Formula, Space group, Method, Remark, Result
Mg2Ir5BeB2, #127, r2SCAN, -, shear modulus 114 GPa; elastic modulus (E) 295 GPa
a-ZrO2–GaMo interface, -, r2SCAN, a learned potential made the glass, separated-electrode WF 4.24 eV; unrelaxed work of adhesion 1.10 J m-2
Mo (110) bonded to Sr-terminated SrHfO3 (101), -, r2SCAN+rVV10 with HSE06 band edges, -, n-SBH 1.85 eV
fluorite CaF2 (110) covered by fcc Rh (110), -, r2SCAN+rVV10, this method failed a lab check: work of separation, separation work 1.26 J m-2
2D heterostructure MoS2/W0.5Mo0.5Se2, -, HSE06 with r2SCAN's spin-orbit shift, -, calculated energy gap of W0.5Mo0.5Se2 1.76 eV; calculated energy gap of MoS2 2.07 eV
rhombohedral Sb (0001)/cubic CdSe (111)A stack, -, r2SCAN+rVV10 with HSE06 band edges, this method failed a lab check: a barrier's change between two metals on one substrate, n-SBH 0.497 eV; p-SBH 0.893 eV
P6422 TaSi2(0001) on P-6m2 TaN(10-10), -, r2SCAN+rVV10, -, separation work 2.68 J m-2; shortest nearest-neighbour distance across the interface 1.82 angstrom; contact potential -0.964 eV
junction between Ge0.65625Si0.34375 and Si on Si0.75Ge0.25(001), -, HSE06 + spin-orbit coupling, -, conduction band offset of Si with respect to Ge0.65625Si0.34375 -0.391 eV; valence band offset of Ge0.65625Si0.34375 with respect to Si 0.563 eV; calculated energy gap of Ge0.65625Si0.34375 0.789 eV; calculated energy gap of Si 0.961 eV
"CsCl-type TmTl (110) covered by tetragonal Zr5Te4 (100), lattice match 2", -, r2SCAN+rVV10, -, separation work 1.13 J m-2; shortest nearest-neighbour distance across the interface 2.87 angstrom; contact potential -0.442 eV
Ag (111) bonded to LaOCl (001), -, r2SCAN+rVV10, this method failed a lab check: a work of adhesion's change between two substrates, ideal work of separation (W_sep) 0.390 J m-2; work of adhesion (capped at twice the metal surface energy) 0.390 J m-2; contact angle θ 133 deg
monoclinic HfZrO4 (001) [ferroelectric hafnia (100)] with a 4H SiC (11-20) overlayer, -, r2SCAN+rVV10 with HSE06 band edges, -, valence band offset of SiC with respect to HfZrO4 2.92 eV; conduction band offset of SiC with respect to HfZrO4 0.340 eV
rhombohedral Sb2Te3 (0001) with a cubic BaF2 (111) overlayer, -, r2SCAN+rVV10 with HSE06 band edges, -, valence band offset of BaF2 with respect to Sb2Te3 -4.24 eV; conduction band offset of BaF2 with respect to Sb2Te3 4.38 eV
orthorhombic Na2PtO2 (010) with a tetragonal HgCdTe2 (001) [zincblende (100)] overlayer, -, r2SCAN+rVV10 with HSE06 band edges, -, valence band offset of HgCdTe2 with respect to Na2PtO2 -0.0541 eV; conduction band offset of HgCdTe2 with respect to Na2PtO2 -2.81 eV
Fm-3m Pt(100) on P21/c Pd7Se2(001), -, r2SCAN+rVV10, -, separation work 3.06 J m-2; shortest nearest-neighbour distance across the interface 2.46 angstrom; contact potential 0.875 eV
"Pnma IrGe(011) on Fm-3m LiI(111), fit 2", -, r2SCAN+rVV10 with HSE06 band edges, this method failed a lab check: a barrier's change between two metals on one substrate, n-SBH 3.40 eV; p-SBH 1.56 eV
"Pnma SrCaSi(100) on Pn-3m SiC2N4(100), fit 2", -, r2SCAN+rVV10 with HSE06 band edges, -, valence band offset of SrCaSi with respect to SiC2N4 3.34 eV; conduction band offset of SrCaSi with respect to SiC2N4 -1.38 eV